DFT results

Hf₅Al₁₁ in P4mm was studied in DFT (r2SCAN), where its Hf 5d PDOS per atom integrated over occupied states equals 3.4, its centre of gravity of the occupied Hf 5d states with respect to the Fermi energy equals -2.36 eV, its Al 3p PDOS per atom integrated over occupied states equals 2.1 and its centre of gravity of the occupied Al 3p states with respect to the Fermi energy equals -3.74 eV.

Within r2SCAN+rVV10 shifted to the HSE06 gap, C11H16N2O2S in P-1 is found to have a direct-transition absorption onset at α = 1 × 10⁴ cm⁻¹ of 4.36 eV, a calculated onset energy in excess of the band gap E_g of 0.08 eV, a direct-transition absorption onset at α = 10 × 10⁴ cm⁻¹ of 4.49 eV, an optical absorption coefficient for vertical transitions at a wavelength of 589 nm of 0.00 per μm and a maximum theoretical PV efficiency for a 0.5-micrometer-thick absorber (direct absorption only) of 0.0 %.

ordered Mg₂RhSn₀.₅Si₀.₅ in P-6m2 was studied in DFT (r2SCAN) (remark: metallic, and in good metals electrons carry most of the heat), where its Pugh's ratio B/G equals 1.89, its longitudinal wave velocity equals 5.59 km/s, its transverse speed of sound equals 3.11 km/s, its Debye-averaged speed of sound equals 3.47 km/s, its Θ_D equals 393 K and its minimum lattice thermal conductivity κ_min equals 0.96 W/mK.

Within DFT (r2SCAN), SrYMg2Au4 in R-3m is found to have a hyperbolic bandwidth of 0.00 eV and an average imaginary part of the interband relative permittivity (800–2500 nm) of 26.

Within DFT (r2SCAN), K3PaSi2O8 in P-3m1 is found to have an n-type DOS effective mass of 23 m_0, a 300 K effective density of conduction-band states N_C of 2.7e+21 cm⁻³, an energy separation between the two lowest conduction bands of 0.47 eV, a valence-band hole effective mass of 7.9 m_0, a hole DOS mass m_dh of 14 m_0 and a VB effective density of states at 300 K of 1.3e+21 cm⁻³.

Within r2SCAN+rVV10, C₁₆H₂₀N₂ in P2₁/c is found to have a cell volume per atom of 8.4 A^3/atom.

Within DFT (r2SCAN), WNi₂Rh in Pmmn is found to have a W-site V_zz of 7.90 ×10²¹ V/m², a tungsten electric field gradient (EFG) asymmetry parameter of 0.70, a Ni-site V_zz of 1.27 ×10²¹ V/m², a nickel electric field gradient (EFG) asymmetry parameter of 0.28, an absolute value of the nuclear quadrupole coupling constant of nickel of 4.97 MHz and a highest-frequency Ni NQR line of 2.52 MHz.

ThNiAl₄Si₂ in P4/mmm was studied in DFT (r2SCAN), where its real part ε_1 of the complex permittivity for 633 nm light equals 4.2 and its Im(ε) at 633 nm equals 24.

CaBi₃O(PO₄)₃ in P2₁/m was studied in DFT (r2SCAN), where its average atomic basin volume of calcium from Bader analysis equals 13.1 Å3, its average atomic basin volume of bismuth from Bader analysis equals 19.0 Å3, its average atomic basin volume of phosphorus from Bader analysis equals 2.9 Å3 and its average atomic basin volume of oxygen from Bader analysis equals 16.3 Å3.

Ti₆CrFe₅ in Immm was studied in DFT (r2SCAN), where its 3d-projected local density of states at the Fermi level per eV per titanium atom equals 0.40, its 3d-projected local density of states at the Fermi level per eV per chromium atom equals 0.61 and its 3d-projected local density of states at the Fermi level per eV per iron atom equals 0.52.

Within r2SCAN+U+rVV10, Cs₃NaCr₂Cl₉ in P-3m1 is found to have an in-plane (ab) hole effective mass of 2.3 m_0 and a hole effective mass along c of 2.4 m_0.

Within r2SCAN+rVV10, C₆H₄Cl₂N₂O in C2/c is found to have an average net Bader charge per C atom of 0.57 e, an average net Bader charge per H atom of 0.22 e, an average net Bader charge per O atom of -1.23 e, an average net Bader charge per N atom of -1.32 e and an average net Bader charge per Cl atom of -0.21 e.

Within DFT (r2SCAN), Rb₃ZnB₅O₁₀ in P2₁/c is found to have a cell volume per atom of 14.6 A^3/atom.

CaNiSbO(PO₄)₂ in Pnma was studied in hybrid DFT (HSE06), where its calculated smallest direct gap equals 2.31 eV and its calculated electronic band gap E_g with SOC included equals 0.64 eV.

Within DFT (r2SCAN), Ti₃VMo₄ in Immm is found to have a Ti 3d PDOS per atom integrated over occupied states of 2.9, a centre of gravity of the occupied Ti 3d states with respect to the Fermi energy of -1.51 eV, a V 3d PDOS per atom integrated over occupied states of 3.9, a centre of gravity of the occupied V 3d states with respect to the Fermi energy of -1.53 eV, a Mo 4d PDOS per atom integrated over occupied states of 5.4 and a centre of gravity of the occupied Mo 4d states with respect to the Fermi energy of -2.08 eV.

NaCo₂TeO₆ in R3 was studied in hybrid DFT (HSE06), where its calculated smallest direct gap equals 3.94 eV and its calculated electronic band gap E_g with SOC included equals 3.92 eV.

Within DFT (r2SCAN), Ag₄Zn₂Ga in Cmmm is found to have a C44 of 43.2 GPa, a C55 of 33.3 GPa and a C66 of 46.3 GPa.

Within r2SCAN+rVV10, Rb₃ZnCl₆ in Cmc2₁ is found to have a nearest-neighbour bond length d(Zn–Cl) of 2.26 Å, a Cl–Cl nearest-neighbor distance of 2.80 Å and a nearest-neighbour bond length d(Rb–Cl) of 3.11 Å.

AgAu12Al6 in R-3 was studied in DFT (r2SCAN), where its density of states at the Fermi energy including spin-orbit interaction equals 0.27 per eV per atom.

Within DFT (r2SCAN), Y₆Mg₅Al in Cmmm is found to have a modulus of rigidity (G) of 30.3 GPa, a modulus of elasticity in tension of 74.9 GPa, a Poisson's ratio of 0.24, a ρ_calc of 3.51 g/cm3, an incompressibility K of 47.3 GPa and an A^U of 2.2.

Within r2SCAN+rVV10, CsLa₃CCl₆ in C2/m is found to have a m_h* (21° from a) of 0.18 m_0 and a hole effective mass at 21° from the normal to the ab plane of 0.30 m_0.

Within DFT (r2SCAN), MgAgAu₂ in Pmmn is found to have a density of states at the Fermi energy including spin-orbit interaction of 0.25 per eV per atom.

Within r2SCAN+rVV10, K₆MnTe₄ in P6₃mc is found to have a maximum sphere-projected spin moment of 4.40 μ_B, a mean spin-splitting energy over the uppermost 1 eV of the occupied bands of 0.004 eV, an average spin splitting in the lowest 1 eV of unoccupied states of 0.003 eV and an altermagnetic stabilisation energy, min E_other − min E_AM of 0.2 meV per magnetic atom.

Within DFT (r2SCAN), CaMg6Ga2 in P4/mmm is found to have a cell volume per atom of 22.7 A^3/atom.